Calculated properties

GGA-PBEsol run on a-SiO2 terminated by OH at an areal density of 4.1 nm⁻², band of the O-H stretch of hydrogen-bonded OH bonded to Si (the higher in wavenumber of 2 such; one mode per cell) at the reacting site after the step O-H* + SiH3(NiPr2) → O-SiH3* + HNiPr2, slab model with a cell area of 1.5 nm² (remark: not checked against measurements; one small patch, and a learned potential made the glass; the product may have lower forms; rough, from few k-points) finished: per-cell infrared absorption intensity summed over x and y in the surface plane = 860 km/mol
r²SCAN+rVV10 run on clean 2×1-reconstructed Si(001) surface, band of the symmetric stretch of H bonded to two Si (one mode per cell) at the reacting site after the step Si2H6(g) → Si2H5* + H* (at the two atoms of one dimer (bare Si and bare Si)), slab model with a cell area of 2.4 nm² (remark: not checked against measurements; this method's intensities are noisy on Si and Ge, and weak ones by twofold or more; the product may have lower forms) finished: surface-normal component of the infrared intensity per cell = 9.1 km/mol